| Compound | Symmetry | Case | Method | Remark | Result |
|---|---|---|---|---|---|
| Ge₂RhSe₂Te₂ | C2/m, no. 12 | - | LDA | - | theoretical energy band gap 0.0 eV |
| GeCl₃ | R3̄, no. 148 | at 3 GPa | evGW0@r²SCAN | doubtful: the result may owe much to the strain of another method's geometry | reflectivity R(λ = 589 nm) 7.755 %; RI at 589 nm 1.772; RI at 193 nm 2.102; 193 nm extinction coefficient 0.000 |
| Ga4B3N7 | R3m | - | PET-OMAD-S (machine-learned potential) | - | volume per atom 9 Å^3/atom |
| ordered Cd₀.₄Zn₀.₆Se | I4̄m2, no. 119 | +1.2% biaxial strain in the (001) plane | PBEsol | - | hole eff. mass (directional harmonic avg.) 0.194 m_e; strain-induced change in total energy 1.323 meV per atom; half-trace of the in-plane stress tensor (compression negative) 0.713 GPa |